Calculated properties

C4H9N7 in P2_1/m, monoclinic, external pressure of 8 GPa by PBEsol+D3 → average electron effective mass 2.41 m0
YAuSnS3 in Cmcm, orthorhombic, +1.5% biaxial (001) strain at constant perpendicular cell length by DFT (r2SCAN) → average electron effective mass 0.44 m0
Co2BiAsS2 in P2_1, monoclinic by DFT (r2SCAN) → average electron effective mass 2.24 m0
KAu2P in I-42d, tetragonal, -0.75% (001) biaxial strain by vdW-DF-C09 (remark: doubtful) → average electron effective mass 0.15 m0
Ba2PbBi2 in Ibam, orthorhombic by hybrid DFT (HSE06) (remark: doubtful: the gap is so narrow that the bands may be inverted) → average electron effective mass 0.50 m0
ZrTiFe2Ir2Al2 in P-4m2, tetragonal by revTPSS (remark: doubtful) → average electron effective mass 0.29 m0
CsBiTe2 in R3m, rhombohedral by hybrid DFT (HSE06) → average electron effective mass 0.16 m0
monoclinic CBr4 in C2/c, at 4 GPa by vdW-DF2 → average electron effective mass 1.78 m0
cubic double perovskite Ba2ZnWO6 by DFT (PBEsol) → average electron effective mass 1.45 m0
SrPb2SnTe3S in Pm, monoclinic, ε_[100] = +1%, uniaxial by hybrid DFT (HSE06) → average electron effective mass 0.32 m0
InAl3As3P in Amm2, orthorhombic by mBJ → average electron effective mass 0.36 m0
hexagonal Gd2O3 in P-3m1, trigonal, +0.8% (11-20) biaxial strain by DFT (PBEsol) (remark: doubtful) → average electron effective mass 3.11 m0
BeOsSi in I4mm, tetragonal by hybrid DFT (HSE06) → average electron effective mass 0.51 m0
C8H6N2O2Se4 in P-1, triclinic by HSE06+D3(BJ) (remark: doubtful) → average electron effective mass 0.73 m0
MgBe2Zn2S5 in R3m, rhombohedral by DFT (r2SCAN) → average electron effective mass 0.43 m0
Y2MnS4 in Fd-3m, cubic, ε_[001] = +1%, uniaxial by rSCAN → average electron effective mass 0.29 m0